Task: estimate the HISS result for an O vacancy near the interface of monoclinic HfO$_{2}$ with its (001) face on amorphous SiO$_{2}$ (0.6 Å into the amorphous SiO2 from interface 2, at a site bonded to 1 Hf + 1 Si) (remark: one site in one model; a metastable level in HSE06; not converged with the cell's size; the same calculation in HSE06 missed its lab check).
Answer: E(+2/+1) − E$_{v}$, m-HfO$_{2}$ 4.64 eV